{"formula": "Sr5SSe4", "sg": "I4/mmm", "case": "(100) surface, 4.4 Å film", "xc": "r2SCAN+SOC", "surface energy [J/m²]": 0.70}
{"formula": "Lu2O3", "sg": "R-3c", "case": "(0001) surface, 7.4 Å film", "xc": "MACE-MPA-0 (machine-learned potential)", "surface energy [J/m²]": 1.51}